Computed values

Ti3O(10-10) [P-31c]/GdGaO3(110) [Pnma] junction
functional: r²SCAN+rVV10
remark: this method failed a lab check: work of separation
separation work: 3.00 J m⁻²

PbF2(111) [Fm-3m]/Ba2ZnAs2(010) [Ibam] junction
functional: r²SCAN+rVV10
separation work: 0.82 J m⁻²
shortest distance across the interface: 2.61 Å
dipole-induced potential shift at the interface: 1.20 eV

R-3m CsICl2(01-12) on P6322 CaTa4O11(10-12)
functional: r²SCAN+rVV10
separation work: 0.46 J m⁻²
shortest distance across the interface: 2.63 Å
dipole-induced potential shift at the interface: -0.30 eV

CoSn(0001) [P6/mmm]/TiSe2(0001) [P-3m1] junction
functional: r²SCAN+rVV10
separation work: 1.37 J m⁻²
shortest distance across the interface: 2.34 Å
work function of CoSn minus that of TiSe2: -0.75 eV

Pt3Sn(111)–ZnO(10−10) (wurtzite type) interface
functional: r²SCAN+rVV10
remark: this method failed a lab check: a work of adhesion's change between two substrates
ideal work of separation (W_sep): 1.46 J m⁻²
adhesion energy W_ad (capped at twice the metal's surface energy): 1.46 J m⁻²

P4/mmm NbRu(101) on Ia-3 Mg3P2(110)
functional: r²SCAN+rVV10
remark: this method failed a lab check: work of separation
separation work: 2.40 J m⁻²

IrGe4(10-11) [P3121]/AlGaAs2(100) [P-4m2] [zincblende (110)] junction
functional: r²SCAN+rVV10
remark: this method failed a lab check: work of separation
separation work: 1.07 J m⁻²

CuAl2(211) [I4/mcm]/Fe(110) [Im-3m] junction
functional: r²SCAN+rVV10
separation work: 4.01 J m⁻²
shortest distance across the interface: 2.38 Å
work function of CuAl2 minus that of Fe: -0.70 eV